First-principles data

r2SCAN+rVV10 gives MoCl5 adsorbed on a full inhibitor layer of aniline (bound by aniline → aniline*; 1.8 per nm²) on Pt(111) (clean surface) (lateral cell area: 1.67 nm²) (remark: not checked against measurements) a molecular adsorption energy (negative if bound) of -2.45 eV.
r2SCAN ΔSCF gives the metal atom (of those within 4 Å) whose 1s level changes most at interstitial H (charge +1) in a-InGaZnO (In:Ga:Zn = 2:2:1) (remark: not checked against measurements; a learned potential made the glass; without the cell's charged background, about 0.2 eV higher per unit of positive charge; some sites include a lasting rearrangement of the glass) an Eb(Zn 2p, highest of 10 Zn sites) − Eb(Zn 2p, defect-free film mean) of 0.68 eV.
RPBE predicts that an isolated Ir adatom on Ir(111) with 0.25 ML of Ag substituted into the surface layer (remark: not checked against measurements; the added element's arrangement is assumed) has a hopping barrier along the easiest diffusion direction of 1.683 eV and an energy barrier for the exchange mechanism with a surface atom of 0.942 eV.
r2SCAN predicts that Nb in Im-3m, #229 (stretched along [110], otherwise unconstrained) (remark: the structure may change to another form before the highest stress; past the first instability in r2SCAN) has an ε_trans (⊥ load, ⊥ [001]) at ε_axial = +15% of -6.5 %, an ε_trans (⊥ load, ⊥ [001]) at ε_axial = +17.5% of -6.8 %, an ε_trans (⊥ load, ⊥ [001]) at ε_axial = +20% of -6.8 %, an ε_trans (⊥ load, ⊥ [001]) at ε_axial = +22.5% of -6.8 %, an ε_trans (⊥ load, ⊥ [001]) at ε_axial = +25% of -6.8 % and an ε_trans (⊥ load, ⊥ [001]) at ε_axial = +27.5% of -6.8 %.
scalar-relativistic r2SCAN gives an isolated pair of neutral Ar and V atoms (lowest electronic state found, spin-unrestricted) a twice the total spin projection (2S_z) at 0.2 Å of 1, a twice the total spin projection (2S_z) at 0.25 Å of 3, a twice the total spin projection (2S_z) at 0.3 Å of 1, a twice the total spin projection (2S_z) at 0.35 Å of 3, a twice the total spin projection (2S_z) at 0.4 Å of 3 and a twice the total spin projection (2S_z) at 0.45 Å of 1.
r2SCAN with HSE06 band edges gives interstitial As in cubic Y2O3 in Ia-3 (in the growth that favours it most, with chemical potentials relative to the elements of 0 eV for As) (remark: a lower state may be missing; not checked against measurements) a formation energy for EF in the middle of the band gap of 4.46 eV.
B2GP-PLYP-D3(BJ)//ωB97X-D3(BJ) gives gaseous MgCl(NHMe) (name: chloro(methylamido)magnesium) (remark: not checked against measurements) a vertical ionization energy of 8.37 eV, an adiabatic ionization energy of 8.08 eV, a vertical EA of 0.11 eV, an electron affinity E(optimized neutral) − E(optimized anion) of 0.67 eV and a vertical detachment energy (VDE) of the anion of 1.35 eV.
r2SCAN+rVV10 with PBEsol's Born charges and ε∞ predicts that rhombohedral BaTiO3 (remark: this method missed its lab check; the cell is polar, so this may be a frozen ferroelectric's response) has a static relative permittivity (at 0 K) of 48.9.
HSE06-D3(BJ)//r2SCAN+rVV10 gives the ligand transfer F* + Hhfac → hfac* + HF, which hands hfac to the added Hf atom (originally bonded to 6 F) on HfF4(100) with a single extra HfF4 formula unit (lateral cell area of 1.52 nm²) (remark: not checked against measurements) a binding energy of the reactant on the surface before reaction (negative if bound) of -1.11 eV, an energy of the adsorbed product state with respect to the separated reactants of -0.50 eV and an energy change of reaction at infinite separation of reactants and products, using the lowest-energy form of the surface found of -0.65 eV.
B3LYP-D4/C-PCM gives TS1 for Sn-O cleavage of Sn(OH)3-OSn(OH)3 (SnO2 cluster model) by aqueous Cl⁻ (3 further explicit waters, etchant at 1 mol/L, a path on which the metal first binds the new group; at this point: Sn-Cl forms) a distance between the central Sn and the leaving O of 2.144 angstrom, an imaginary frequency magnitude of 64 cm⁻¹, a length of the forming Sn–Cl bond of 3.378 angstrom and a ∠(forming bond, bond to LG) of 62 degrees.
scalar-relativistic MP2 gives an isolated pair of neutral Cd and Ir atoms (lowest electronic state found, head-on collision, by centre-of-mass energy) (remark: not checked against measurements; lacks spin-orbit coupling, which matters here) a r_min(E = 1 eV) of 2.089 angstrom, a r_min(E = 3 eV) of 1.942 angstrom, a r_min(E = 10 eV) of 1.748 angstrom, a r_min(E = 30 eV) of 1.515 angstrom and a r_min(E = 100 eV) of 1.239 angstrom.
r2SCAN predicts that an O atom (bonded to 3 In and 1 Zn; to 2 In and 1 Zn without the defect; 2.75 Å from the defect) at an O vacancy holding one H (charge +1; as H on metal; the missing O was bonded to 3 In and 1 Zn; nearest metals Zn at 1.6 Å, In at 2.1 Å, In at 2.6 Å, Zn at 3.0 Å and In at 3.0 Å) in a-InGaZnO (In:Ga:Zn = 5:1:3) (remark: not checked against measurements; a learned potential made the glass; without the cell's charged background, about 0.2 eV higher per unit of positive charge; with the core hole its sign may differ) has an initial-state O 1s core-level binding energy shift relative to the O average in the defect-free film of 0.51 eV and a change in the atom's initial-state O 1s binding energy on introducing the defect of 0.58 eV.
DD-RSH-CAM predicts that P on O's site in α-Al2O3 in R-3c has a nearest-neighbour P–Al distance, charge state -1 of 2.09 angstrom and a P displacement from the ideal lattice site, charge state -1 of 0.13 angstrom.
RPBE//r2SCAN+rVV10 predicts that the reaction HF(g) → HF(surface, split or whole) on HF-adsorbed bixbyite In2O3(111) (3.4 HF/nm², initially bare) (lateral cell area of 1.78 nm²) (remark: not checked against measurements; a rebuilt layer, which a real surface needn't reach) has an average ΔE of reaction over the coverage range from zero to the present coverage of -1.03 eV and an average ΔE of reaction over the coverage range from 1.7 per nm² to the present coverage of -0.65 eV.
r2SCAN+rVV10 gives tetragonal (P42/nmc) ZrO2 with uncompensated vacancies on 1.56% of the O sites (clamped to the polar phase's (001) plane at -2% biaxial strain, in its own lowest orientation, Zr32O63 cell) a Zr effective coordination number of 6.8, an average bond length of Zr of 2.149 angstrom, an O effective coordination number of 3.4 and an average bond length of O of 2.149 angstrom.
HSE06 predicts that O on C's site in C in Fd-3m (in its lowest form at each charge) (remark: the spin is unsure) has a (+1/0) charge transition level above the VBM at -1.5% hydrostatic volume change of 2.186 eV, a (+1/0) charge transition level above the VBM at +1.5% hydrostatic volume change of 2.050 eV, a (+1/0) transition level above the valence band maximum under -2% biaxial (001) in-plane strain, for the lowest-energy orientation of 1.894 eV, a (+1/0) transition level above the valence band maximum under +2% biaxial (001) in-plane strain, for the lowest-energy orientation of 1.588 eV, a Fermi level above EV at which the stable charge state changes between +1 and 0, for the lowest-energy defect orientation at -1% strain under uniaxial stress along [110] of 2.020 eV and a Fermi level above EV at which the stable charge state changes between +1 and 0, for the lowest-energy defect orientation at +1% strain under uniaxial stress along [110] of 2.041 eV.
PW6B95-D3(BJ)//ωB97X-D3(BJ) gives the gas-phase reaction HfI4 + Si(OH)(NH2)3 → Hf(OSi(NH2)3)I3 + HI (second reactant: a molecular model of a silanol on nitride; surface modeled: silicon nitride) (remark: not checked against measurements; the new group bends back onto the metal, which a surface may not allow) an enthalpy change from reactants to products at 298 K of -59.5 kJ/mol.
optB88-vdW//r2SCAN+rVV10 gives a full inhibitor layer of 1,2,4-triazole (bound by triazole → C2H3N3*) on Mo(110) (clean surface) (1.54 nm² slab cell, inhibitor loading 2.6 molecules/nm²) (remark: r2SCAN+rVV10 missed its lab check on layers' densities and losses) an average reaction energy per molecule of -4.56 eV and a reaction energy for returning the most weakly bound molecule to the layer of -4.33 eV.
r2SCAN+rVV10 predicts that the reaction O-H* + SiMe3(NMe2) → O-SiMe3* + HNMe2 (SiMe3(NMe2) = (dimethylamino)trimethylsilane) on hydroxylated hexagonal La2O3(0001), with 10.0 OH per nm² (1.20 nm² cell) (remark: not checked against measurements; the slab has a lower form; the surface has many forms, and lower ones may exist) has an energy change of reaction from isolated reactants to adsorbed products of -1.79 eV, a reaction energy from the separated reactants to the separated products of -1.12 eV and a reaction energy for desorption of the gaseous product of 0.67 eV.
HSE06 on r2SCAN+rVV10 geometries predicts that an antiparallel bilayer of GaS in AbbA CbbC stacking (anion positions in capital letters, lowest atomic plane first) (remark: not checked against measurements) has a valence band maximum with respect to the top-side vacuum level, at 0.17 of the Γ→K distance of -6.499 eV, a contribution of layer 1 from the bottom to the valence band maximum of 50 %, a contribution of layer 2 from the bottom to the valence band maximum of 50 %, an E_CBM − E_vac(top) at 0.92 of the way from Γ to M of -3.611 eV, a layer-resolved CBM weight (layer 1, numbered bottom to top) of 50 % and a layer-resolved CBM weight (layer 2, numbered bottom to top) of 50 %.
r2SCAN-D4//ωB97X-D3(BJ) gives electron-impact ion-pair formation from gas-phase TiF(OH)2 yielding TiF(OH)⁺ and OH⁻ (remark: not checked against measurements) a thermochemical reaction threshold ΔE(0 K) of 10.84 eV.
optB88-vdW on rev-vdW-DF2 geometries gives an ordered monolayer of the phosphonic acid C6H7O3P (R-PO(OH)2 → RPO3* + H2, R = phenyl) on bare Cu(111) (3.64 molecules per nm², 1 per cell) (remark: this kind of calculation missed its lab check; such changes were mostly too negative; noisy by about 0.05 eV) a work function shift ΔΦ on coating of -0.77 eV.
r2SCAN+rVV10 predicts that wurtzite GaN with Mg on 16.7% of the cation sites and Zr on 16.7% of the cation sites (stress-free, one quasi-random Ga32Mg8Zr8N48 cell) has a mean Bader charge on Ga atoms of 1.64 e, a mean Bader charge on Mg atoms of 1.70 e, a mean Bader charge on Zr atoms of 2.29 e and a mean Bader charge on N atoms of -1.76 e.
HSE06 on r2SCAN+rVV10 geometries predicts that K_Pb substitutional defect at the 180° DW on (100) in tetragonal PbTiO3 (under SrTiO3 epitaxial constraint on a and b, charge state -1, defect at (0, 0, 0) in paraelectric-cell coordinates, wall area per defect 65 Å²) (remark: not checked against measurements; uncorrected for its images' field, which can attract the wall) has a trapping energy of the defect at the domain wall, positive if attractive of 0.193 eV and an energy difference between the two domains (absolute value) of 0.001 eV.